First-principles data

transition-state theory on HSE06-D3(BJ)//r2SCAN+rVV10 run on amorphous MoO3 with 4.1 OH/nm² (model of the native oxide on Mo), reaction O-[C3H9Si]* + HfCl4 → O-HfCl3* + [C3H9Si]Cl at a full inhibitor layer of (dimethylamino)trimethylsilane (bound by SiMe3(NMe2) + H* → SiC3H9* + C2H7N; 2.7 per nm²), less one molecule per cell,, surface cell area 1.46 nm², p = 10 Pa (remark: not checked against measurements; one patch of a glass that a learned potential made; with estimated vibrations) finished: log10 k_fwd (k_fwd in s⁻¹, adsorbed reactant) at 250 °C = -3.6
r2SCAN+rVV10 run on HfO2:Mn (Pca2₁, 6.25% cation-site substitution, 3.12% of O sites vacant for charge balance), at zero stress, single quasirandom Hf30Mn2O62 supercell without domain walls, tensor axes: 1 long axis, 3 along P (P = 0 in fluorite) finished: clamped-ion contribution to the piezoelectric constant e33 = 0.56 C/m², ion-relaxation contribution to e33 = -1.71 C/m², elastic stiffness coefficient C33, clamped-ion contribution = 434 GPa
DD-PBE0 on r2SCAN geometries run on extra Ru atom in amorphous fluorosilicate glass (SiOF) with 7% F, net charge 0, mean of per-cell minimum-energy sites (remark: not checked against measurements; the glass is a bond-switching model) finished: solution energy relative to a free ruthenium atom = -0.01 eV
HSE06 on r2SCAN+rVV10 geometries run on a 6-layer stack of BN in Ab Bc Ab Bc Ab Bc stacking, sites lettered from the bottom, anions in capitals (remark: not checked against measurements) finished: mean electrostatic potential at the atomic positions in layer 2 referenced to that in layer 1 (bottom layer counted first) = 130.9 mV, mean electrostatic potential at the atomic positions in layer 3 referenced to that in layer 2 (bottom layer counted first) = -109.7 mV, mean electrostatic potential at the atomic positions in layer 4 referenced to that in layer 3 (bottom layer counted first) = 111.7 mV, mean electrostatic potential at the atomic positions in layer 5 referenced to that in layer 4 (bottom layer counted first) = -112.8 mV, mean electrostatic potential at the atomic positions in layer 6 referenced to that in layer 5 (bottom layer counted first) = 87.8 mV
PBEsol ΔSCF on r2SCAN+rVV10 geometries run on α-cristobalite SiO2 (101) with silanol number α_OH = 4.9 nm⁻² (single silanols), O atom (in C3H11HfO6Ti; bonded to C, Ti and Hf) of the adsorbed product of the step Hf-O-H* + Ti(OMe)4 → Hf-O-Ti(OMe)3* + MeOH (earlier: HfCl4 binds at O-H and loses Cl as HCl, then H2O replaces the grafted group's Cl with OH, releasing HCl (three times)), adsorbate coverage of 0.61 per nm² (remark: its lab check passed, but had no case like this; the product may have lower forms) finished: O 1s BE (vs. E_vac of the adsorbate-free surface, one-point calibration to experiment) = 538.13 eV, O 1s CLS relative to the substrate component = 0.19 eV
r2SCAN+rVV10//rev-vdW-DF2 run on cyclo[CH2CH2CH2CH2CH] ring on Al-terminated CuAl2(001) (θ phase) (remark: the same calculation in rev-vdW-DF2 missed its lab check) finished: reaction energy of formation from gaseous CH4 and gaseous H2 = 3.97 eV
HSE06 (relaxed in HSE06) run on N on O's site in amorphous In-Ga-Zn oxide (In:Ga:Zn = 3:2:1), at an O site originally bonded to Ga at 1.88 Å, Ga at 1.89 Å, In at 2.25 Å, In at 2.29 Å (remark: a learned potential made the glass; not checked against measurements, and a related check on crystals missed; the RPA puts such levels lower in energy; one site in one model) finished: (+/−) level's depth below the conduction band minimum = 0.85 eV
r2SCAN with HSE06 band edges run on AlN, argon at an interstitial site (Ar_i), each chemical potential set to the energy per atom of the pure element (remark: a lower state may be missing; not converged with the cell's size; not checked against measurements) finished: formation energy with the Fermi level at midgap = 10.53 eV, equilibrium charge state for a mid-gap Fermi level = 0.00 e
r2SCAN run on CoSi2 (Fm-3m), free-standing 0.71 nm thick (100) film, 5 atomic layers, both faces Si-terminated, with 7.1 H atoms/nm² adsorbed in an ordered layer on the top face, 300 K, current along [001] (remark: not checked against measurements) finished: G_ball/W = 6.59 G₀/nm, G_ballistic/A = 0.721 ×10¹⁵ S/m², ballistic conductance per unit area relative to bulk = 0.910, conductivity relative to bulk at the same constant relaxation time = 0.714, ballistic conductance relative to the clean film along the same crystal direction = 0.820
r2SCAN run on Si, bismuth–silicon defect pair (Bi_Si–Si_i), q = -1 (remark: such values missed their lab check; one k-point can split like atoms by about 0.3 eV; the frozen core may make Si's shifts 10 to 20% too large) finished: initial-state Si 2p core-level binding energy shift relative to the pristine crystal for an atom 1.8 Å from the defect center = -0.54 eV, initial-state Si 2p core-level binding-energy shift relative to the perfect crystal (single atom 2.2 Å from the defect center, lower value of the 2 inequivalent sites at that distance) = -0.55 eV, initial-state chemical shift of the silicon 2p binding energy, referenced to the perfect lattice, for the atom with the higher value of 2 distinct kinds lying 2.2 Å from the centre of the defect = -0.34 eV, Si 2p binding-energy shift from the defect-free crystal in the initial-state approximation (average of 2 atoms 2.9 Å from the defect center) = -0.01 eV, Si 2p binding-energy shift from the defect-free crystal in the initial-state approximation (average of 2 atoms 3.3 Å from the defect center) = -0.30 eV, initial-state Si 2p core-level binding energy shift relative to the pristine crystal for an atom 3.7 Å from the defect center = -0.39 eV
CCSD(T)//ωB97X-D3(BJ) run on gas-phase dissociative ionization e⁻ + BH(NMe2) → B(NMe2)⁺ + H + 2 e⁻ (remark: not checked against measurements) finished: thermochemical onset at 0 K = 11.33 eV
scalar-relativistic r2SCAN run on neutral Ar atom interacting with a neutral Co atom in vacuum, lowest-lying state found, measured from the free-atom dissociation limit (remark: not checked against measurements; r2SCAN's free Co atom has a configuration that isn't the lowest in CCSD(T)) finished: potential energy of interaction with the atoms 0.8 Å apart = 163.7 eV, potential energy of interaction with the atoms 0.9 Å apart = 100.1 eV, potential energy of interaction with the atoms 1 Å apart = 64.65 eV, potential energy of interaction with the atoms 1.1 Å apart = 42.12 eV, potential energy of interaction with the atoms 1.2 Å apart = 27.68 eV, potential energy of interaction with the atoms 1.3 Å apart = 17.96 eV
r2SCAN+rVV10 run on a free-standing (-101) film of 8 cation layers cut from monoclinic (P21/c) Hf0.5Zr0.5O2, Hf and Zr in alternate planes, with 2 H2O taken up on each face per 35 Å² cell (remark: not checked against measurements) finished: CN_eff (cation layer 1 from the surface, two-face average) = 6.2, CN_eff (cation layer 2 from the surface, two-face average) = 6.8, CN_eff (cation layer 3 from the surface, two-face average) = 6.7, CN_eff (cation layer 4 from the surface, two-face average) = 6.8
rev-vdW-DF2 with HSE06 band edges run on α-BeO, phosphorus at an interstitial site (P_i), each chemical potential set to the energy per atom of the pure element (remark: a lower state may be missing; not checked against measurements) finished: formation energy with the Fermi level at midgap = 11.26 eV, equilibrium charge state for a mid-gap Fermi level = 0.00 e
CCSD(T)//ωB97X-D3(BJ) run on exchange reaction MoO2I2(g) + SiH2Cl2(g) → MoO2ClI(g) + SiH2ClI(g) (remark: not checked against measurements; its basis overbinds saddles with such heavy atoms, so the barrier is probably too low) finished: Δ‡H at 298 K (singlet PES, referenced to separated reactants) = 105.0 kJ/mol
r2SCAN+rVV10//rev-vdW-DF2 run on *SiH2F → *SiHF + *H on t-WSi2(112) (tetragonal phase, Si-terminated) (remark: the same calculation in rev-vdW-DF2 missed its lab check) finished: barrier height from the adsorbed reactant to the transition state = 0.58 eV
PW6B95-D3(BJ)//ωB97X-D3(BJ) run on Zn(CH2)(CH3) + H2O abstraction channel of the gas-phase Zn(CH3)2 + OH reaction (remark: the same calculation in ωB97M-V missed its lab check on activation energies) finished: enthalpic barrier at 298 K from infinitely separated reactants along the doublet reaction path = -19.0 kJ/mol
harmonic transition-state theory on RPBE//rev-vdW-DF2 run on CH3CH(CH3)CH2C(CH3)CH3* dissociation to CH3CH(CH3)CHC(CH3)CH3* + H* at the (10-11) surface of ruthenium finished: base-10 logarithm of the forward reaction rate constant in s⁻¹ at 200 °C = 13.0, base-10 logarithm of the forward reaction rate constant in s⁻¹ at 300 °C = 13.1, base-10 logarithm of the forward reaction rate constant in s⁻¹ at 400 °C = 13.1, common logarithm of the rate constant of the back reaction in s⁻¹ per site, at 300 °C and unit coverages = 8.6
r2SCAN run on an O vacancy with added 2 F near the interface of amorphous SiO2 on amorphous InGaZnO4, 3.3 Å into the amorphous InGaZnO4 from interface 1 (remark: one site in one model; includes a wider rearrangement of the stack; a lower structure may be missing; not checked against measurements) finished: E_bind(2 F) referenced to free atoms, positive for binding, at E_F = E_V of a-InGaZnO4 = 5.72 eV, energy released on binding 2 free F atoms, for E_F at mid-gap of amorphous InGaZnO4 = 7.23 eV, E_b relative to 2 free F atoms (positive if bound), E_F at the CBM of a-InGaZnO4 = 8.74 eV
PBEsol + Boltzmann transport with a constant mean free path run on Lu2Ni3Si5 (Ibam), r2SCAN-relaxed structure, c < a < b (remark: the same calculation in r2SCAN missed its lab check) finished: ordinary low-field Hall coefficient R_H for B ∥ a at 295 K (negative for electrons) = 7.71 ×10⁻¹⁰ m³/C, 295 K ordinary Hall coeff. (low field, B along b, − for electrons, + for holes) = 7.08 ×10⁻¹⁰ m³/C, low-field ordinary Hall coefficient R_H at 295 K for B ∥ c = 8.20 ×10⁻¹⁰ m³/C, ordinary Hall effect (OHE) coefficient averaged over orientations at 295 K (weak field, negative for electrons) = 7.66 ×10⁻¹⁰ m³/C
PBEsol run on β-Si3N4(0001) surface terminated with 6.0 NH2 and 6.0 NH per nm², band of the Si-N stretch of NH2 bonded to Si (mixed with the motion of the slab's own bonds; 2 modes per cell) at the reacting site before the step N-H* + SiMe2(NMe2)2 → N-SiMe(NMe2)2* + CH4, supercell cross-section 1.5 nm² (remark: not checked against measurements) finished: surface-normal component of the infrared intensity per cell = 19 km/mol
HSE06 run on hydrogen interstitial in an ruthenium(0001)/amorphous Al2O3/ruthenium(0001) stack, 1.1 angstrom from the electrode's outer atomic plane at interface no. 1, 10.5×10¹³ per square centimetre (remark: one site in one model; run without spin; not checked against measurements) finished: E_form (E_F = electrode Fermi level, μ referenced to molecular H2) = -0.73 eV
optB86b-vdW on r2SCAN geometries run on VN (P-6m2), cobalt at an interstitial site (Co_i) (remark: not checked against measurements) finished: Co defect formation energy (reference: elemental bulk Co) = 7.10 eV
ωB97M-V//ωB97X-D3(BJ) run on gaseous SnCl3(NC4H8), name: trichloro(pyrrolidino)tin finished: E(anion//anion) − E(anion//neutral) = -1.47 eV